DFT-PBEsol run on Sc3Al3N2O6 [#12], V(N)^0, 28-atom supercell (remark: doubtful: the moment doesn't fit the electron count, so bands are partly filled on this k-mesh) finished: net spin moment of the cell = 0.625 μB, largest spin moment on one atom = 0.120 μB
DFT-PBEsol run on In3Ga4AlN8 [#156], V(In)^0 (site 1 of 3), 48-atom supercell (remark: doubtful: the moment doesn't fit the electron count, so bands are partly filled on this k-mesh) finished: net spin moment of the cell = 2.483 μB, largest spin moment on one atom = 0.574 μB
DFT-PBEsol run on rutile GeO2 [P42/mnm], B substituting for Ge, 25% B (remark: doubtful: the moment doesn't fit the electron count, so bands are partly filled on this k-mesh) finished: net spin moment of the cell = 0.879 μB, largest spin moment on one atom = 0.255 μB
AM05 run on wolframite-type magnesium tungstate [#13], Bi(Mg), 1-in-4 replacement finished: net spin moment of the cell = 0.970 μB, largest spin moment on one atom = 0.278 μB
DFT-r2SCAN run on chalcopyrite copper aluminum diselenide [#122], Ni(Cu), 1-in-16 replacement finished: net spin moment of the cell = 1 μB, largest spin moment on one atom = 0.877 μB
DFT-r2SCAN run on GdTaO4 [P2/c], Ti substituting for Ta, 1 in 4 finished: net spin moment of the cell = 27 μB, largest spin moment on one atom = 6.923 μB
rVV10 run on PNF2 [#36], Mo(P), 1-in-8 replacement finished: net spin moment of the cell = 1 μB, largest spin moment on one atom = 0.522 μB
N12 run on CuInHf2O6 [R3], neutral Cu vacancy, 70-atom cell finished: net spin moment of the cell = 1 μB, largest spin moment on one atom = 0.145 μB